First-principles data

silver plumbite in C2/c by HSE06 → theoretical lowest direct bandgap 2.65 eV
niobium oxyphosphate in C2/c by r²SCAN → theoretical band gap 3.4 eV
trigonal antimony triiodide by r2SCAN+rVV10 → magnetic moment per atom 0.0 μB per atom
Li2Ni2TiO5 in C2/m by r²SCAN → theoretical lowest direct bandgap 2.17 eV
Hf2Nb4Ag in I4/mmm by PBEsol → phonon-limited resistivity along the most conductive direction at 300 K 30.60 uOhm cm, maximum-to-minimum directional resistivity ratio 2.75, electron-phonon resistivity at 77 K in the Ziman approximation 6.61 uOhm cm, temperature coefficient of resistivity (TCR) due to electron-phonon scattering at 300 K 0.36 % per K, Drude scattering time τ at 300 K 5.1 fs, DFT-PBEsol intraband plasma frequency 4.99 eV
antimony trisulfide in P2_1/m by PBEsol, of the electrons alone, at long wavelengths → real part of the refractive index 3.741, Δn 0.702 [lab value: Sb2S3 (amorphous): refractive index 3.148 (at 633 nm, ellipsometry); Sb2S3 (stibnite, Pnma): size of the birefringence 0.75 (single crystal, at 589 nm, difference of two measured principal indices)]
BiInSe2I in R3m by r2SCAN with spin-orbit coupling → VBM k-linear spin-splitting strength (r2SCAN+SOC) 0.64 eV Å, valence-band-edge valley splitting calculated with r²SCAN 0.000 meV
LiCaBi2I in P4/nmm by r2SCAN+rVV10 → volume 29 Å^3/atom
CuHg2Cl2 in P-4m2 by r2SCAN, from the optical spectrum → plasma frequency ω_p of the free electrons 2.80 eV
TlAlO2 in Fd-3m by r²SCAN → magnetic moment per atom 0.0 μB per atom
chalcopyrite Ga0.5Al0.5As by the Wannier-Mott model (on r2SCAN's masses and permittivity) → effective Bohr radius of the Mott-Wannier exciton 79.8 Å, Wannier-Mott exciton binding energy 0.009 eV
RaCaPb2F8 in I-4m2 by r²SCAN (remark: without LO-TO splitting) → top zone-centre optical mode 342 1/cm